Compound & System & Functional & Remark & log10 of the uptake rate ratio of W(110) to Si$_3$N$_4$ at 150 °C & log10 of the uptake rate ratio of W(110) to Si$_3$N$_4$ at 250 °C & log10 of the uptake rate ratio of W(110) to Si$_3$N$_4$ at 350 °C \\
\hline
clean W(110) vs. a-Si$_3$N$_4$, σ(NH$_2$) = 4.3 nm⁻², σ(NH) = 4.3 nm⁻² & initial uptake of methoxo(methyl)bis(methylcyclopentadienyl)hafnium after the inhibitor acetylacetone (enol) (100 Pa; a full layer wherever it stays), precursor partial pressure 10 Pa & transition-state theory on r2SCAN+rVV10 (no better than guessing on published processes) & this method missed its lab check on sticking probabilities; first steps on ideal surfaces, not a film's selectivity; one patch of a glass that a learned potential made; the slab has a lower form; this approach missed its lab check on selectivity; uptake on W(110) may be too high & -9.3 & -7.4 & -6.1 \\